Simulation summary

| Formula | Space group | System | Functional | Remark | Result |
|---|---|---|---|---|---|
| ligand redistribution MoF₆(g) + GeH₄(g) → MoHF₅(g) + GeH₃F(g) | - | - | r²SCAN-D4//ωB97X-D3(BJ) | not checked against measurements | activation enthalpy at 298 K (from separated reactants, singlet path) 112.4 kJ/mol |
| H-passivated Si(110) surface with one H bonded to each top-layer Si | - | band of the rock of CH3 bonded to Si (the 3rd highest in wavenumber of 3 such; one mode per cell) at the reacting site after the step Si-H* + SiMe3(NMe2) → Si-SiMe3* + HNMe2, slab model with a cell area of 1.3 nm² | rev-vdW-DF2 | not checked against measurements; the product may have lower forms | infrared intensity (per cell, field normal to the surface) 0.0 km/mol |
| polar Pca2_1 Hf₀.₅Zr₀.₅O₂(001) slab between the (111) faces of two gold electrodes shorted together | - | 8 cation planes thick, ordered alloy, fcc Au strained to fit the film, abrupt single-domain model, polarization counted from cubic fluorite, polarized from bottom to top, with one O moved from the film's outermost layer into the electrode at the bottom interface, one per 79 Å², neutral cell | RPBE on r²SCAN+rVV10 geometries | the same calculation in r2SCAN+rVV10 missed its lab check; an electrode reconstructed; includes a change in the film far from the defect | energy to move that O into the electrode 3.74 eV |
| monoclinic hafnium oxide | No. 14 | In-Cu pair (In_Hf–Cuᵢ), charge -1, spin 1/2, about C1 symmetry, nucleus: Cu with 3 O at 1.96 to 2.27 Å, 1 In at 2.58 Å and 3 Hf at 2.58 to 2.76 Å, part of the defect and with the most spin | DD-PBE0 on HSE06 geometries | transition-metal guests' couplings missed their lab check; this charge is never the stable one | isotropic ⁶³Cu hyperfine coupling a 2038 MHz; axial ⁶³Cu hyperfine coupling b (A∥ = a + 2b) 43.5 MHz |
| bilayer of MoSiGeN4 (N-Si-N-Mo-N-Ge-N from the bottom) on MoSiGeN4 (N-Ge-N-Mo-N-Si-N from the bottom) in AbBcBbA AbBcBbA stacking | - | stacking listed bottom to top, anions in uppercase | rev-vdW-DF2 | not checked against measurements | energy relative to AbBcBbA BcCaCcB stacking 63.20 meV per unit cell; interlayer spacing between the facing atomic planes 3.514 Å |
| O vacancy near the amorphous La₂O₃/amorphous HfO₂ interface | - | 4.3 Å deep in the a-HfO₂ layer measured from interface 1, bonded to 3 Hf | hybrid DFT (HSE06) | one site in one model; this method missed its lab check | isotropic Hf-177 hyperfine coupling of the atom with the most spin (charge state +1) 175.5 MHz |
| SiH2CH3 adsorbed on Si-terminated Mo3Si(110) precovered with 5.9 I per nm² | - | 1.35 nm² cell | RPBE//rev-vdW-DF2 | the same calculation in rev-vdW-DF2 missed its lab check on clean surfaces | formation energy (against CH4(g), SiH4(g) and H2(g)) 1.27 eV; change in adsorption energy from the clean surface (positive if weaker) 1.68 eV |
| amorphous Ga-Zn oxide (Ga:Zn = 1:2) | - | O atom (bonded to 2 Ga and 2 Zn; 3.10 Å from the defect) at interstitial H (charge -1; as a hydroxyl; nearest metals Zn at 2.5 Å, Zn at 2.6 Å, Ga at 2.7 Å, Zn at 2.7 Å and Ga at 2.7 Å) | DFT (r2SCAN) | such values missed their lab check; a learned potential made the glass; metals trap two of the electrons, and in HSE06 such forms are almost never as stable as charge +1; includes a lasting rearrangement of the glass | quadrupole coupling C_Q of ¹⁷O 4.09 MHz; field-gradient asymmetry η 0.30 |